DFT results

Within PBEsol on r2SCAN geometries, the Feᵢ defect in WN (tungsten mononitride) in Pm-3m (remark: not checked against measurements) is found to have a solution energy (against bulk Fe) of 0.38 eV.